DFT results

[r2SCAN shifted to the HSE06 gap] MgTiWO6 (space group P-31c, #163): onset of direct absorption at 1 per μm = 4.53 eV, calculated onset above band gap = 0.12 eV, onset of direct absorption at 10 per μm = 4.62 eV, direct absorption at 589 nm = 0.00 per μm, efficiency of an ideal solar cell 0.5 μm thick by direct absorption = 0.0 %
[r2SCAN+U+rVV10 shifted to the HSE06 gap] SrFe2Cl8 (space group C2/c): onset of direct absorption at 1 per μm = 3.64 eV, calculated onset above band gap = 0.04 eV, onset of direct absorption at 10 per μm = 3.72 eV, direct absorption at 589 nm = 0.00 per μm, efficiency of an ideal solar cell 0.5 μm thick by direct absorption = 0.8 %